With DFT (PBEsol), we obtain for La2CoNiCu2Si4 (#99) (+3% equibiaxial strain in (110), other strain components zero) an E_strained − E_unstrained of 24.20 meV per atom and a mean biaxial stress (tension positive) of 7.590 GPa.
Calculations on CoPtAgCu (Pmm2) with DFT (PBEsol) yield a D(E) averaged from about 0.2 eV below to about 0.2 eV above EF of 1.015 states/eV per atom, a ⟨vF⟩ of 2.845 10⁵ m/s, a degree of spin polarisation around EF of -60.10 %, a GH of 53.54 GPa, a Young's modulus (Voigt–Reuss–Hill average) of 146.4 GPa and a highest spin magnetic moment among all atomic sites of 1.747 μ_B.
Calculations on FePtCo14 (#38) with HISS yield a theoretical electronic band gap of 0.0 eV.
With r²SCAN-L, we obtain for Ti3Ir3Ge2Si (#189) a theoretical electronic band gap of 0.0 eV.
With r2SCAN meta-GGA, we obtain for Cu4SrCS (P-6m2) a heat of formation of 0.4 eV per atom.
With AM05, we obtain for Sc6SnGeTe4 (#12) a theoretical electronic band gap of 0.0 eV.
With MACE-MPA-0+D3(BJ) (machine-learned potential), we obtain for SrScAgTe3 (#11) (remark: doubtful: it relaxed to a cell whose proportions differ from the given one's by over 8%) a lowest optical-branch frequency at the BZ center (negative for an imaginary mode) of 39.58 1/cm.
With DFT-LDA, we obtain for Sn4S2Se5Te (#156) a theoretical electronic band gap of 0.0 eV.
With evGW0@r²SCAN, we obtain for AgAuCl4 (#12) (uniaxial [001] strain of +3%) a theoretical smallest valence-to-conduction band gap at the same k-point of 3.449 eV.
Calculations on GeSb2Te4 (#160) (applied [1-100]–[0001] shear of +2.25%) with rev-vdW-DF2 yield an E_strained − E_unstrained of 0.682 meV per atom and a stress in shear of 0.323 GPa.
With MACE-MPA-0 (machine-learned potential), we obtain for Mg2Hg2S3Se (Cmm2) (on the lattice of Mg2Cd2S3Se) a GH of 15.38 GPa, a Young's modulus (Voigt–Reuss–Hill average) of 42.03 GPa, a Voigt-Reuss-Hill Poisson ratio ν_VRH of 0.367, a polycrystalline P-wave velocity of 3.801 km s⁻¹, a vt (polycrystal) of 1.744 km s⁻¹ and an elastic Debye temperature θD of 198.4 K.
Calculations on Na2Se5 (#12) (applied [001]–[010] shear of +1.5%) with HSE03 yield a threshold energy for strong absorption (10 per micrometer) of 1.792 eV, a reflectance at 589 nm of 39.02 %, a refractive index at 589 nm of 4.146, an extinction coefficient k at 589 nm of 0.847, a refractive index at 193 nm of 1.435 and an extinction coefficient k at 193 nm of 1.193.
With DFT (PBEsol), we obtain for SrMnSb (#129) (pressure: 4.5 GPa) a C13 of 58.86 GPa, a C33 of 92.12 GPa, a C44 of 20.72 GPa, a highest spin magnetic moment among all atomic sites of 3.486 μ_B, a Voigt-Reuss-Hill Poisson ratio ν_VRH of 0.333 and a polycrystalline P-wave velocity of 4.064 km s⁻¹.
With PBEsol+DMFT, we obtain for CrSO4 (#15) a long-time d-shell moment in the paramagnet (maximum over sites) of 3.923 μ_B and a largest instantaneous d-shell magnetic moment of 3.967 μ_B.
With DFT (PBEsol), we obtain for Bi2AlS4I (#12) (biaxial ε∥ = +2%, (001) plane) a median optical transition energy E_med of 3.719 eV, an E_strained − E_unstrained of 4.899 meV per atom and a mean biaxial stress (tension positive) of 1.562 GPa.
With DFT (PBEsol), we obtain for Pb4CdS3Se2 (#139) (uniaxial [001] strain of -2.4%) (remark: doubtful: the gap is so narrow that the bands may be inverted) a conduction-band effective mass of 0.19 m_0.